First-principles data

r2SCAN+rVV10 gives ScThI6 (P-31m, #162) an effective hole mass parallel to the ab plane of 12 m_e and a hole effective mass along c of 2.0 m_e.
r2SCAN+rVV10 predicts that C11H7NO6 (P-1) has an effective mass of holes at an angle of 5° to [1−10] of 2.6 m_e, an effective mass of holes at an angle of 11° to [110] of 5.1 m_e and a valence-band hole effective mass at an angle of 5° to the reciprocal axis c* of 32 m_e.
r2SCAN+U+rVV10 gives MgVCl4 (P2/m, #10) an effective mass of holes in the b direction of 9.4 m_e, a hole effective mass at 3° from the a axis of 16 m_e and a valence-band hole effective mass at an angle of 3° to the reciprocal axis c* of 45 m_e.
r2SCAN+rVV10 predicts that Cd3Tl2Sb3 (C2/m, #12) has an effective mass of holes in the b direction of 0.23 m_e, an effective mass of holes at an angle of 20° to [101] of 0.33 m_e and an effective mass of holes at an angle of 3° to [10−1] of 0.69 m_e.
DFT (r2SCAN) predicts that BaMnPuO6 (P-31c, #163) has an effective hole mass parallel to the ab plane of 9.2 m_e.
r2SCAN+U gives YWO4 (Cmmm) a hole effective mass along c of 0.50 m_e and an effective mass of holes in the b direction of 7.2 m_e.
DFT (r2SCAN) predicts that Na2CuP (Cmcm, #63) has a hole effective mass along c of 0.48 m_e, a hole effective mass along the a axis of 0.94 m_e and an effective mass of holes in the b direction of 1.5 m_e.
r2SCAN+rVV10 predicts that Rb2UPu2S6 (C2/m, #12) has a hole effective mass along the a axis of 4.4 m_e and an effective mass of holes in the b direction of 6.0 m_e.
r2SCAN+rVV10 gives UGeTe4 (Cmc21, #36) a hole effective mass along the a axis of 1.5 m_e.
r2SCAN+U gives BaMn3Ti18O38 (P-1, #2) an effective mass of holes at an angle of 2° to [01−1] of 3.9 m_e.
DFT (r2SCAN) gives Ag3(AsF6)Br2 (C2/m, #12) a valence-band hole effective mass at an angle of 7° to the reciprocal axis c* of 0.89 m_e, an effective mass of holes in the b direction of 0.98 m_e and a hole effective mass at 7° from the a axis of 2.7 m_e.
DFT (r2SCAN) predicts that M'-YTaO4 (P2/c) has a hole effective mass mh* at 40° from [001] of 1.4 m_e, an effective mass of holes in the b direction of 3.2 m_e and a hole effective mass at 40° from the normal to the bc plane of 4.6 m_e.
DFT (r2SCAN) gives AgZn2WO6 (C2/m, #12) a valence-band hole effective mass at an angle of 24° to the reciprocal axis c* of 6.1 m_e, an effective mass of holes at an angle of 4° to [10−1] of 9.4 m_e and an effective mass of holes in the b direction of 11 m_e.
DFT (r2SCAN) gives Li2PbThS4 (P2/m, #10) a valence-band hole effective mass at an angle of 11° to the reciprocal axis c* of 0.44 m_e, an effective mass of holes in the b direction of 1.1 m_e and a hole effective mass at 11° from the a axis of 3.6 m_e.
r2SCAN+U gives Rb2FeSbF6 (I4/mmm, #139) an effective hole mass parallel to the ab plane of 20 m_e and a hole effective mass along c of 1.8 m_e.
r2SCAN+rVV10 predicts that Cs3As2Cl9 (P-3m1) has an effective hole mass parallel to the ab plane of 1.9 m_e and a hole effective mass along c of 0.62 m_e.